Simulation summary

compound  symmetry  method  result
Mn3O4  C2/m  r²SCAN+U  n(Mn 3d) per atom summed over filled states 5.0; centroid of the occupied Mn 3d PDOS (E_VBM = 0) -3.64 eV; n(O 2p) per atom summed over filled states 5.1; centroid of the occupied O 2p PDOS (E_VBM = 0) -4.17 eV
Na₃Zn₂AuO₆  C2/m, #12  r2SCAN meta-GGA  n(Zn 3d) per atom summed over filled states 9.9; centroid of the occupied Zn 3d PDOS (E_VBM = 0) -4.18 eV; n(Au 5d) per atom summed over filled states 8.2; centroid of the occupied Au 5d PDOS (E_VBM = 0) -5.53 eV; n(O 2p) per atom summed over filled states 5.1; centroid of the occupied O 2p PDOS (E_VBM = 0) -2.40 eV
V₁₃Fe₃  Amm2, #38  r2SCAN meta-GGA  n(V 3d) per atom summed over filled states 4.0; mean energy of the filled vanadium 3d states measured from the Fermi level -1.58 eV; n(Fe 3d) per atom summed over filled states 6.8; mean energy of the filled iron 3d states measured from the Fermi level -2.32 eV
La₂HfPd₉  P4/mmm, #123  r2SCAN meta-GGA  n(Pd 4d) per atom summed over filled states 9.3; mean energy of the filled palladium 4d states measured from the Fermi level -3.00 eV